Within HSE06 on r2SCAN geometries, an O vacancy (charge +1; the missing O was bonded to 1 In, 2 Ga and 1 Zn; nearest metals Ga at 1.8 Å, Zn at 2.1 Å, In at 2.3 Å, Ga at 2.3 Å and Ga at 3.4 Å) in InGaZnO4 (amorphous) (remark: not checked against measurements; a learned potential made the glass; it may ionize in a larger cell; this form is never the stable one in HSE06) is found to have a standard deviation of the whole ESR pattern from In, Ga and H hyperfine splittings of 87.3 mT, a standard deviation of the whole ESR pattern from In, Ga and H hyperfine splittings (without the nucleus that adds most) of 57.3 mT and a participation ratio of the spin (as a share of a cell of about 170 atoms) of 0.048.